First-principles data

Task: estimate the r²SCAN result for Sc<sub>3</sub>Ir in Pnma.
Answer: ρλ along the worst axis 41.6 ×10⁻¹⁶ Ω m²

Task: estimate the r²SCAN result for YNiSb<sub>2</sub> in P4/nmm.
Answer: ρλ along the worst axis 39.3 ×10⁻¹⁶ Ω m²

Q: What does r²SCAN give for Hf<sub>2</sub>ZrIn in P4/mmm?
A: The ρλ along the worst axis is 14.7 ×10⁻¹⁶ Ω m².

Q: What does r²SCAN+rVV10 give for InHfTe<sub>2</sub> in P-3m1?
A: The ρλ along the worst axis is 32.9 ×10⁻¹⁶ Ω m².

Task: estimate the r²SCAN result for Ti<sub>2</sub>Ta<sub>3</sub>Nb in P2<sub>1</sub>/m.
Answer: ρλ along the worst axis 17.5 ×10⁻¹⁶ Ω m²

Task: estimate the r²SCAN+rVV10 result for CuReCl<sub>6</sub> in C2/m.
Answer: ρλ along the worst axis 341 ×10⁻¹⁶ Ω m² and current spin polarization 100 %

Task: estimate the r²SCAN result for SrFe<sub>2</sub>C<sub>2</sub> in I4/mmm.
Answer: ρλ along the worst axis 115 ×10⁻¹⁶ Ω m²

Q: What does r²SCAN give for Zr<sub>6</sub>AgC<sub>4</sub> in Cmcm?
A: The ρλ along the worst axis is 50.8 ×10⁻¹⁶ Ω m².

Q: What does r²SCAN give for Pd<sub>9</sub>Ag<sub>2</sub>Sb in P4/mmm?
A: The ρλ along the worst axis is 19.4 ×10⁻¹⁶ Ω m².

Task: estimate the r²SCAN result for Sr<sub>2</sub>Ag<sub>3</sub>Zn<sub>5</sub> in Ibam.
Answer: ρλ along the worst axis 20.1 ×10⁻¹⁶ Ω m²

Q: What does r²SCAN give for Fe<sub>3</sub>Rh<sub>12</sub>Ga in P4/mmm?
A: The ρλ along the worst axis is 13.8 ×10⁻¹⁶ Ω m² and the current spin polarization is 4 %.

Task: estimate the r²SCAN result for BaAu<sub>6</sub>Ge<sub>2</sub> in P4/mmm.
Answer: ρλ along the worst axis 16.9 ×10⁻¹⁶ Ω m²

Task: estimate the r²SCAN+rVV10 result for Y6AuTe5 in C2/m.
Answer: ρλ along the worst axis 49.3 ×10⁻¹⁶ Ω m²

Q: What does r²SCAN give for Pd<sub>3</sub>Se<sub>2</sub> in R32?
A: The ρλ along the worst axis is 21.9 ×10⁻¹⁶ Ω m².

Task: estimate the r²SCAN result for HfCr<sub>2</sub>CP in Cmcm.
Answer: ρλ along the worst axis 31.4 ×10⁻¹⁶ Ω m² and current spin polarization -28 %

Q: What does r²SCAN give for Ti<sub>2</sub>VAl in P4/mmm?
A: The ρλ along the worst axis is 20.1 ×10⁻¹⁶ Ω m².

Task: estimate the r²SCAN result for YPd15Bi4 in P4/mmm.
Answer: ρλ along the worst axis 42.9 ×10⁻¹⁶ Ω m²

Task: estimate the r²SCAN result for Ca<sub>6</sub>Pd<sub>3</sub>Ag in P2<sub>1</sub>/m.
Answer: ρλ along the worst axis 36.9 ×10⁻¹⁶ Ω m²

Task: estimate the r²SCAN result for Pd<sub>12</sub>Sn<sub>3</sub>Si in P4/mmm.
Answer: ρλ along the worst axis 50.3 ×10⁻¹⁶ Ω m²

Q: What does r²SCAN give for MgFeCoP<sub>2</sub> in I-4m2?
A: The ρλ along the worst axis is 18.4 ×10⁻¹⁶ Ω m².

Task: estimate the r²SCAN result for PrCo12B6 in R-3m.
Answer: ρλ along the worst axis 18.2 ×10⁻¹⁶ Ω m² and current spin polarization 55 %

Task: estimate the r²SCAN result for Ti<sub>2</sub>RhIr in Cmcm.
Answer: ρλ along the worst axis 80.3 ×10⁻¹⁶ Ω m²

Q: What does r²SCAN give for LaNiRhSnAs in P4/nmm?
A: The ρλ along the worst axis is 25.8 ×10⁻¹⁶ Ω m².

Task: estimate the r²SCAN result for Y3Mg3Ni2 in C2/m.
Answer: ρλ along the worst axis 23.8 ×10⁻¹⁶ Ω m²

Task: estimate the r²SCAN result for Pd<sub>12</sub>Cu<sub>5</sub>Au in C2/m.
Answer: ρλ along the worst axis 12.7 ×10⁻¹⁶ Ω m²

Task: estimate the r²SCAN result for CaCu<sub>4</sub>Zn<sub>4</sub> in I4/m.
Answer: ρλ along the worst axis 13.7 ×10⁻¹⁶ Ω m²

Task: estimate the r²SCAN result for TaFe<sub>5</sub> in Cmmm.
Answer: ρλ along the worst axis 15.6 ×10⁻¹⁶ Ω m² and current spin polarization 18 %

Task: estimate the r²SCAN result for MgMnAu<sub>6</sub> in C2/m.
Answer: ρλ along the worst axis 16.0 ×10⁻¹⁶ Ω m²

Task: estimate the r²SCAN result for NiIr<sub>2</sub>Pt in Pmm2.
Answer: ρλ along the worst axis 7.56 ×10⁻¹⁶ Ω m² and current spin polarization -14 %

Q: What does r²SCAN give for Rh<sub>5</sub>B<sub>4</sub> in P6<sub>3</sub>/mmc?
A: The ρλ along the worst axis is 16.2 ×10⁻¹⁶ Ω m².

Task: estimate the r²SCAN result for Ba2In3Sn in Cm.
Answer: ρλ along the worst axis 54.3 ×10⁻¹⁶ Ω m²

Task: estimate the r²SCAN result for V<sub>4</sub>GeSiC<sub>2</sub> in P-6m2.
Answer: ρλ along the worst axis 14.7 ×10⁻¹⁶ Ω m²